Calculated properties

According to optB88-vdW//r2SCAN+rVV10, the reaction Mn(iPr-amd)2 → Mn(iPr-amd)* + iPr-amd* (Mn(iPr-amd)2 = bis(N,N'-diisopropylacetamidinato)manganese) at a full inhibitor layer of aniline (bound by aniline → C6H6N* + ½ H2; 4.5 per nm²) on clean TiN(100) surface (A = 1.78 nm² per cell) (remark: not checked against measurements; a structure isn't fully relaxed; a surface atom is drawn up, over an unknown barrier; from a constrained structure, not a true saddle) has an energy of the transition state with respect to the separated reactants of 6.40 eV, a reaction barrier from the adsorbed state of 7.39 eV and an increase in TS energy caused by the inhibitor, relative to the uninhibited surface, each at its best site of 8.07 eV.

According to transition-state theory on ωB97M-V//r2SCAN+rVV10, the reaction O-H* + LaCp3 → O-La(C5H5)2* + CpH (LaCp3 = tris(cyclopentadienyl)lanthanum) at a full inhibitor layer of (dimethylamino)trimethylsilane (bound by SiMe3(NMe2) + H* → SiC3H9* + C2H7N; 2.5 per nm²), less one molecule per cell, on a-HfO2 (6.7 OH/nm²) (supercell area 1.19 nm², p_gas = 10 Pa) (remark: not checked against measurements; one patch of a glass that a learned potential made; with estimated vibrations) has an E_a(from adsorbed state, 250 °C) in the Arrhenius rate law of 1.24 eV, a log10 of the rate constant from the adsorbed state in s⁻¹ at 250 °C of 1.1, a lg(k_rev/s⁻¹), T = 250 °C of 7.2 and a log10 of the reaction probability per surface collision at 250 °C of -4.3.

According to transition-state theory on r2SCAN+rVV10, the reaction O-[C3H9Si]* + Y(MeCp)3 → O-Y(MeCp)2* + [C3H9Si]MeCp (Y(MeCp)3 = tris(methylcyclopentadienyl)yttrium) at a full inhibitor layer of (dimethylamino)trimethylsilane (bound by SiMe3(NMe2) + H* → SiC3H9* + C2H7N; 2.8 per nm²), less one molecule per cell, on a-SiO2 (4.1 OH/nm²) (supercell area 1.45 nm², p_gas = 10 Pa) (remark: not checked against measurements; a higher saddle may lie on the way; from a constrained structure, not a true saddle; one patch of a glass that a learned potential made; the slab has a lower form; with estimated vibrations) has a log10(ν / s⁻¹) of the reaction out of the adsorbed state at 250 °C of 11.1 and a log10 of the rate constant from the adsorbed state in s⁻¹ at 250 °C of -21.5.

At the optB88-vdW//r2SCAN+rVV10 level, the reaction C3H4F3S* → C3H4F3* + S* at a full inhibitor layer of CF3C2H4SH (bound by CF3C2H4SH → C3H4SF3* + ½ H2; 6.1 per nm²) on bare Cu(111) (1.48 nm² cell) (remark: r2SCAN+rVV10 missed its lab check on layers' densities and losses; the products may lie far above their lowest places) shows an energy change of reaction, with the products still adsorbed of 1.19 eV.

At the rev-vdW-DF2//r2SCAN+rVV10 level, the reaction HfCl4 → HfCl3* + Cl* at a full inhibitor layer of pinacolborane (bound by HBpin → BC6H12O2* + ½ H2; 2.7 per nm²) on clean W(110) (A = 1.48 nm² per cell) (remark: not checked against measurements; from a constrained structure, not a true saddle; the inhibitors move aside, over an unknown barrier; the top may be a constrained point on the way into the layer) shows an energy of the transition state with respect to the separated reactants of 0.68 eV and an increase in TS energy caused by the inhibitor, relative to the uninhibited surface, each at its best site of 3.30 eV.

According to transition-state theory on ωB97M-V//r2SCAN+rVV10, the reaction Mo(CO)6 → Mo(CO)5* + CO at a full inhibitor layer of octylphosphonic acid (bound by OctPO3H2 + NH2* → PC8H18O3* + NH3; 4.3 per nm²), less one molecule per cell, on a-Si3N4 surface bearing 4.3 NH2 groups and 4.3 NH groups per nm² (supercell area 1.16 nm², p_gas = 10 Pa) (remark: not checked against measurements; a structure isn't fully relaxed; from a constrained structure, not a true saddle; its edge-sharing tetrahedra may be unusually reactive; one patch of a glass that a learned potential made; the final products' energy is unknown; the reference layer relaxed to a lower form; the slab has a lower form; with estimated vibrations) has a base-10 logarithm of the per-site net rate in s⁻¹ at 150 °C, assuming no competing reactions of -66.2, a base-10 logarithm of the per-site net rate in s⁻¹ at 250 °C, assuming no competing reactions of -53.6 and a base-10 logarithm of the per-site net rate in s⁻¹ at 350 °C, assuming no competing reactions of -45.0.

According to transition-state theory on HSE06-D3(BJ)//r2SCAN+rVV10, the reaction C8H17S* + H2 → OctSH + H* at a full inhibitor layer of 1-octanethiol (bound by OctSH + OH* → C8H17S* + H2O; 4.5 per nm²) on amorphous Al2O3 with 7.2 OH per nm² (1.11 nm² cell, gas at 10 Pa) (remark: r2SCAN+rVV10 missed its lab check on layers' densities and losses; one patch of a glass that a learned potential made; the loss may only thin the layer; the slab has a lower form) has a base-10 logarithm of the per-site net rate in s⁻¹ at 150 °C, assuming no competing reactions of -14.6, a base-10 logarithm of the per-site net rate in s⁻¹ at 250 °C, assuming no competing reactions of -11.4, a base-10 logarithm of the per-site net rate in s⁻¹ at 350 °C, assuming no competing reactions of -9.1 and a base-10 logarithm of the per-site net rate in s⁻¹ at 450 °C, assuming no competing reactions of -7.5.

At the r2SCAN+rVV10 level, bis(acetylacetonato)dicarbonylruthenium adsorbed on a full inhibitor layer of acetic acid (bound by AcOH → C2H3O2* + ½ H2; 7.6 per nm²), less one molecule per cell, on clean Ru(0001) (A = 1.57 nm² per cell) shows a shortest distance from the molecule's H to an inhibitor's O of 2.12 Å, a z(Ru, precursor) − z(top heavy atom, undisturbed layer) of 3.4 Å and a net Bader charge on the adsorbed molecule of -0.01 e.

At the transition-state theory on HSE06-D3(BJ)//r2SCAN+rVV10 level, bis(ethylcyclopentadienyl)ruthenium adsorbed on a full inhibitor layer of 3-hexyne (bound by hexyne + H* → C6H11*; 2.8 per nm²), less one molecule per cell, on Cu2O(100) with bridging OH at an areal density of 5.6/nm², standing in for copper's native oxide (supercell area 1.43 nm², p_gas = 10 Pa) (remark: not checked against measurements; with estimated vibrations) shows a base-10 logarithm of the equilibrium fractional coverage of the intact adsorbate at 250 °C, without reactions of -3.6.

At the transition-state theory on rev-vdW-DF2//r2SCAN+rVV10 (no better than guessing on published processes) level, the initial uptake of dicarbonyl(cyclopentadienyl)(ethyl)ruthenium with no inhibitor on Co(0001) (clean) vs. a-SiO2 (4.1 OH nm⁻²) (precursor partial pressure 10 Pa) (remark: this method missed its lab check on sticking probabilities; first steps on ideal surfaces, not a film's selectivity; one patch of a glass that a learned potential made; the slab has a lower form; this approach missed its lab check on selectivity; uptake on Co(0001) may be too high; uptake on SiO2 is rough) shows a log10 of the uptake rate ratio of Co(0001) to SiO2 at 150 °C of 6.7, a log10 of the uptake rate ratio of Co(0001) to SiO2 at 250 °C of 6.4 and a log10 of the uptake rate ratio of Co(0001) to SiO2 at 350 °C of 6.2.